Crystal  Space group  Functional  Result
Ag5In  C2/m, monoclinic  PET-OMat-S (machine-learned potential)  atomic volume 18.6 Å³ per atom
Ca2LaAlO  P4/mmm, tetragonal  TM  atomic volume 23.4 Å³ per atom
BaPtSi3  I4mm, tetragonal  RPA@r2SCAN  ΔEf -0.60 eV per atom
MgV4InN2  P-6m2, hexagonal  PET-MAD-S 1.6 (machine-learned potential)  c44 65.28 GPa; Voigt-Reuss-Hill Poisson ratio ν_VRH 0.281; isotropic aggregate VP 5.888 km/s; speed of sound (shear waves, polycrystal) 3.250 km/s; Debye temperature ΘD from the average sound velocity 458.0 K
Ta5Rh  P4/mmm, tetragonal  HSE12  DOS within ~0.2 eV of EF 0.569 states/eV per atom; polycrystalline shear modulus in the Voigt-Reuss-Hill approximation 72.65 GPa; VRH-averaged elastic modulus E 197.0 GPa; c11 294.1 GPa; c12 221.5 GPa; c13 176.3 GPa
W2OF8  C2/m, monoclinic  rVV10  atomic volume 15.6 Å³ per atom
W3Nb  Pmm2  DFT (PBEsol)  calculated electronic band gap 0.00 eV
In6GaAlP8  R3m  r2SCAN meta-GGA  ΔEf -0.42 eV per atom